formula	space group	functional	remark	result
ordered CuInSe0.5S1.5	C2, monoclinic	r2SCAN shifted to the HSE06 gap	-	long-wavelength refractive index 2.81; electronic part of the relative permittivity (εel) 7.90; refractive index at 589 nm 2.92; long-wavelength birefringence 0.058; double refraction for 589 nm light 0.072; direct absorption onset at α = 1 μm⁻¹ 1.13 eV
La2Pt4AgSi3	P-4m2, tetragonal	r2SCAN	-	average La Bader charge 1.69 e; average Pt Bader charge -1.35 e; average Ag Bader charge -0.07 e; average Si Bader charge 0.70 e
TcBr4	P2/c, monoclinic	HSE06	-	calculated minimum direct band gap 2.26 eV
La2AgIn	P4/mmm, tetragonal	r2SCAN	-	5s orbital population per In atom (occupied states) 1.2; occupied In 5s band center relative to the Fermi level -5.30 eV; 5p orbital population per In atom (occupied states) 2.0; occupied In 5p band center relative to the Fermi level -1.40 eV
cubic Laves phase CaRh2	-	r2SCAN	-	ratio of absorption cross-section to particle volume for a small sphere suspended in water at wavelengths of 400 to 700 nm 17 μm²/μm³; ratio of absorption cross-section to particle volume for a small sphere suspended in water at wavelengths of 700 to 1350 nm 2.7 μm²/μm³
NaLiHfCl6	P-31c, trigonal	r2SCAN+rVV10 shifted to the HSE06 gap	-	long-wavelength refractive index 1.78; electronic part of the relative permittivity (εel) 3.17; refractive index at 589 nm 1.81; long-wavelength birefringence 0.007; double refraction for 589 nm light 0.007; Abbe number Vd 33
C16H12N2O8Zn	Fdd2, orthorhombic	r2SCAN+rVV10	-	average N Bader charge -1.32 e; average H Bader charge 0.13 e; average Zn Bader charge 1.39 e; average C Bader charge 0.60 e; average O Bader charge -1.25 e
CrVSe4	P2/m	r2SCAN+rVV10	-	shear modulus of elasticity 19.6 GPa; E-modulus 49.7 GPa; Poisson ratio 0.27; density ρ 5.55 g/cm^3; B 31.9 GPa; A^U 3.3
Y10Al3Sb3	P-62m, hexagonal	r2SCAN	-	log-log slope of magnetic moment versus volume 3.66; B 63.3 GPa
Gd3YO6	Cmc21, orthorhombic	r2SCAN	-	density-of-states mass of conduction electrons 3.3 m₀; effective DOS Nc (T = 300 K) 1.5e+20 cm⁻³; gap to the next-higher conduction band in the same spin channel 0.05 eV; mh* 3.4 m₀; valence-band density-of-states effective mass 3.0 m₀; valence band effective density of states Nv at 300 K 1.3e+20 cm⁻³
ScSe2S	Cmcm	r2SCAN+rVV10	-	3d orbital population per Sc atom (occupied states) 1.7; 4p orbital population per Se atom (occupied states) 4.2; 3p orbital population per S atom (occupied states) 4.8; occupied S 3p band center relative to the Fermi level -3.19 eV
MnCoIr2	I-4m2, tetragonal	r2SCAN	-	real part of the dielectric function at 633 nm -2.6; imaginary part of the dielectric function at 633 nm 34
SiPI	Pca21, orthorhombic	HSE06	-	calculated minimum direct band gap 3.14 eV; calculated energy gap including spin-orbit interaction 2.64 eV; calculated Eg^dir (with SOC) 2.91 eV
Nb2IrPd	P4/mmm	r2SCAN	-	DOS at the Fermi level (SOC included) 0.75 per eV per atom
C4H14Cl2N2O	C2/c, monoclinic	r2SCAN+rVV10	-	2p orbital population per N atom (occupied states) 3.6; VBM-referenced center of mass of the occupied N 2p partial DOS -6.98 eV; 3p orbital population per Cl atom (occupied states) 5.7; VBM-referenced center of mass of the occupied Cl 3p partial DOS -0.37 eV
LaHfRh	P4/nmm, tetragonal	r2SCAN	metallic, and in good metals electrons carry most of the heat	B/G 4.37; longitudinal wave velocity 3.51 km/s; vt 1.47 km/s; average sound velocity 1.66 km/s; characteristic Debye temperature Θ 171 K; minimal lattice thermal conductivity (k_min) 0.43 W m⁻¹ K⁻¹
MoRhPt4	C2/m, monoclinic	r2SCAN	-	DOS at EF 1.20 per eV per atom
K2Mn3(SO4)3(OH)2·2H2O	Cmc21, orthorhombic	r2SCAN+U shifted to the HSE06 gap	-	long-wavelength refractive index 1.59; electronic part of the relative permittivity (εel) 2.54; refractive index at 589 nm 1.61; long-wavelength birefringence 0.009; double refraction for 589 nm light 0.009; Abbe number Vd 70
HfPtZn2	Cmcm, orthorhombic	r2SCAN	-	Hf 5d partial density of states at the Fermi level per eV per Hf atom 1.14; Pt 5d partial density of states at the Fermi level per eV per Pt atom 0.22; Zn 3d partial density of states at the Fermi level per eV per Zn atom 0.016
Zr6ZnGa	P4/mmm, tetragonal	r2SCAN	-	interband ε2 at 3 eV 15; interband ε2 at 5 eV 5.9
LaPt4Sn	F-43m	r2SCAN	-	Drude plasma energy ħΩ_p 3.37 eV; root-mean-square Fermi velocity 3.53 ×10⁵ m/s; λ × ρ0 16.4 ×10⁻¹⁶ Ω m²
FrZnF3	Pm-3m, cubic	r2SCAN	-	3d orbital population per Zn atom (occupied states) 10; VBM-referenced center of mass of the occupied Zn 3d partial DOS -3.52 eV; 2p orbital population per F atom (occupied states) 5.8; VBM-referenced center of mass of the occupied F 2p partial DOS -1.76 eV
Ba2GaO3F	P4/nmm	r2SCAN	-	elastic stiffness C11 157 GPa; elastic stiffness C12 99.1 GPa; elastic stiffness C13 55.0 GPa; elastic stiffness C33 136 GPa; elastic stiffness C44 34.6 GPa; elastic stiffness C66 88.9 GPa
NbRu2Au	P4/mmm, tetragonal	r2SCAN	-	cell volume per atom 15 Å3/atom
Ca2AgSi	R3m, rhombohedral	r2SCAN+rVV10	-	average Ca Bader charge 1.07 e; average Ag Bader charge -1.01 e; average Si Bader charge -1.13 e
BaCdZn2F8	P-1, triclinic	r2SCAN	-	cell volume per atom 15 Å3/atom
Pd2Au3	Cmcm, orthorhombic	r2SCAN	-	DOS at EF 0.28 per eV per atom
TaVC	P3m1, trigonal	r2SCAN	-	formation energy per atom -0.6 eV atom⁻¹
C21H16N2	P-1	r2SCAN+rVV10	-	dNN(H–N) 1.01 Å; dNN(C–H) 1.08 Å; dNN(C–N) 1.16 Å; distance between nearest carbon atoms 1.38 Å
LaRhPtSb2	P4/nmm, tetragonal	HSE06	-	calculated Eg 0.0 eV
Ag2GeSbSe4	Pmn21, orthorhombic	HSE06	-	calculated energy gap including spin-orbit interaction 0.00 eV
Rb3Sr(PO4)2	C2/m, monoclinic	r2SCAN	-	formation energy per atom -2.5 eV atom⁻¹